At the DFT (PBEsol) level, the (110) surface of TiNbSi4 in #22 (6.2 Å slab) shows a density of states within about 0.2 eV of the Fermi energy of 0.645 states/eV per atom.

At the DFT (PBEsol) level, the (001) surface of Ti3Nb2C4 in C2/m (19.6 Å film) shows a density of states within about 0.2 eV of the Fermi energy of 0.473 states/eV per atom.

According to DFT-LDA, the (100) surface of BaIrPtGa2 in #129 (10.9 Å slab) has a density of states within about 0.2 eV of the Fermi energy of 0.497 states/eV per atom.

At the DFT (PBEsol) level, the (010) surface of TaNi4Ga in #12 (7.8 Å slab) shows a density of states within about 0.2 eV of the Fermi energy of 0.790 states/eV per atom.

According to DFT (r2SCAN), the (100) surface of HfAsP in P4/nmm (14.3 Å film) has a density of states within about 0.2 eV of the Fermi energy of 0.303 states/eV per atom.

At the DFT (PBEsol) level, the (001) surface of MgZn2 in #15 (12.1 Å slab) shows a density of states within about 0.2 eV of the Fermi energy of 0.269 states/eV per atom.

At the r²SCAN+SOC level, the (001) surface of ZrPdIn2 in Cmcm (3.5 Å film) shows a density of states within about 0.2 eV of the Fermi energy of 1.487 states/eV per atom.

At the HISS level, the (001) surface of Nb2Sn in #139 (13.6 Å slab) shows a density of states within about 0.2 eV of the Fermi energy of 0.731 states/eV per atom.

At the DFT (r2SCAN) level, Co2PdNi4 in R-3m shows a density of states within about 0.2 eV of the Fermi energy of 1.147 states/eV per atom, a spin polarization P close to the Fermi level of -74.70 % and a max. atomic spin moment ms of 2.026 μB.

At the r²SCAN+SOC level, HfPd5Cu2 in I4/mmm shows a density of states within about 0.2 eV of the Fermi energy of 0.209 states/eV per atom.

At the HISS level, the (001) surface of Sc2CuSe in Cmcm (11.6 Å film) shows a density of states within about 0.2 eV of the Fermi energy of 0.328 states/eV per atom.

According to DFT (PBEsol), YRu2CP in Cmcm has a density of states within about 0.2 eV of the Fermi energy of 0.324 states/eV per atom.

At the DFT (PBEsol) level, the (100) surface of Au5Ag2Al in #55 (11.2 Å slab) (remark: doubtful) shows a density of states within about 0.2 eV of the Fermi energy of 0.277 states/eV per atom.

According to r²SCAN+SOC, the (11-20) surface of Ti2Mo3 in #166 (6.6 Å slab) has a density of states within about 0.2 eV of the Fermi energy of 1.079 states/eV per atom.

At the r²SCAN+D3(BJ)-ATM+SOC level, the (11-20) surface of SrMgPt2Si2 in #164 (8.5 Å slab) (remark: doubtful) shows a density of states within about 0.2 eV of the Fermi energy of 0.239 states/eV per atom.

At the DFT-LDA level, VTe4 in #125 shows a density of states within about 0.2 eV of the Fermi energy of 0.243 states/eV per atom, a spin polarization P close to the Fermi level of 10.66 % and a max. atomic spin moment ms of 1.715 μB.

According to DFT (r2SCAN), the (100) surface of Au3Ag2In in #59 (9.6 Å slab) has a density of states within about 0.2 eV of the Fermi energy of 0.314 states/eV per atom.

According to mBEEF, the (0001) surface of Sc4Ir3 in #166 (14.6 Å slab) has a density of states within about 0.2 eV of the Fermi energy of 0.594 states/eV per atom.

According to DFT-LDA, the (0001) surface of Ag2CuAl2 in R-3m (10.7 Å film) (remark: doubtful) has a density of states within about 0.2 eV of the Fermi energy of 0.277 states/eV per atom.

At the DFT (PBEsol) level, the (100) surface of ZrTiCu in #129 (4.6 Å slab) shows a density of states within about 0.2 eV of the Fermi energy of 1.430 states/eV per atom.

At the DFT-LDA level, the (100) surface of LaRhNiSnAs in P4/nmm (6.4 Å film) shows a density of states within about 0.2 eV of the Fermi energy of 0.910 states/eV per atom.

According to hybrid DFT (HSE06), the (001) surface of Sc3BiTe2 in #139 (8.8 Å slab) has a density of states within about 0.2 eV of the Fermi energy of 0.462 states/eV per atom.

According to r²SCAN+D3(BJ)-ATM, the (100) surface of Ti6CN2O3 in #12 (19.1 Å slab) has a density of states within about 0.2 eV of the Fermi energy of 0.457 states/eV per atom.

At the rMS-RPBEl level, the (110) surface of SrWGaO5 in #15 (10.3 Å slab) shows a density of states within about 0.2 eV of the Fermi energy of 0.276 states/eV per atom.